Simulation summary

a learned potential, in random cells that it relaxed and DFT didn't run on Co-Ni-Al compound Co2Ni5Al (P4/mmm, no. 123), pair: Co Ni finished: E_ord (MLIP energies, cells relaxed with the MLIP and not DFT) = 31 meV/atom
r2SCAN+rVV10, from the elastic constants run on rocksalt SrSe (Fm-3m, no. 225) finished: compressional wave speed in the polycrystal = 4.40 km s⁻¹, polycrystalline transverse sound velocity = 2.61 km s⁻¹, Debye characteristic temperature from elastic data = 272 K
r2SCAN+rVV10 run on Sr-Mg-Ir compound SrMgIr (P4/nmm, no. 129) finished: shear elastic modulus = 30 GPa, E = 77 GPa
r2SCAN run on CoP (Pnma) finished: maximum magnetic moment on an individual atom = 0.31 Bohr magnetons, spontaneous magnetization = 0.15 T, unsigned degree of spin polarisation at EF = 53 %, E(lowest non-FM order) − E(FM) = 7 meV per magnetic atom